Formula  Symmetry  Theory  Result
Cs1 O8 S2 Sc1  P-3m1  r²SCAN  hole mass (in the ab plane) 4.4 m_e; hole mass (along c) 11 m_e
Cl3 Co1 Cu1  C2/m  r2SCAN+U+rVV10  volume 22.7 Å³ per atom
In5 La1 Ni1  P4/mmm  r²SCAN  formation energy -0.42 eV per atom
Mo1 Pd5  P-62m  r²SCAN  shear modulus 55.3 GPa; Young's modulus 153 GPa; Poisson ratio 0.38; density 11.7 g/cm³; hydrostatic bulk modulus 214 GPa; universal anisotropy index 1.2